formula	space group	theory	remark	Ga$_{4}$TeSe$_{3}$–Ga$_{4}$TeS$_{3}$ mixing energy (P3m1 endmembers as reference) [meV per atom]
Ga4TeSe2S	P3m1	PBE+D3(BJ)	doubtful: the cell and its end members may not have kept one structure	4.226